Calculated properties

O4SnV (Pmn2_1); TM (remark: doubtful: it includes the strain energy of another functional's geometry); heat of formation -2.02 eV/atom
PbZnS2 (I-42d); r²SCAN0; computed bandgap energy 2.78 eV
Cl6CsInPb (P312), (0001) in-plane biaxial strain of +1.5%; r²SCAN; strain energy 1.259 meV per atom; average in-plane stress (σxx + σyy)/2 (tensile > 0) 0.392 GPa
Li2Tl2SiS6 (Cc); HSE; computed bandgap energy 2.36 eV
CdF3Na (R3c), +2% [11-20] uniaxial strain, lateral dimensions fixed; GGA-PBEsol; median of the optical transition energies 10.96 eV; strain energy 1.019 meV per atom; σ (uniaxial, tension positive) 1.726 GPa
Ge3Si2C (P3m1); HSE; density of states within about 0.4 eV of the Fermi energy 0.058 states/eV per atom
Sn3Y (Cmcm), P = 2 GPa; DFT-LDA; density of states within about 0.2 eV of the Fermi energy 0.364 states/eV per atom
F6InTl (R-3), cell parameters taken from TlGaF6; HSE; computed bandgap energy 4.85 eV
Se8Sn3Ta (P2/m); r²SCAN+rVV10; density of states within about 0.4 eV of the Fermi energy 0.193 states/eV per atom
CaNiSi2 (R-3m); GGA-PBEsol; computed bandgap energy 0.00 eV
Y2Ag2ZrTiS8 (C2/m); HSE; computed Eg^dir 1.136 eV
CoPd7 (I4/mmm); MACE-MPA-0 (machine-learned potential) (remark: not the ground state); Debye temperature ΘD from the average sound velocity 312.0 K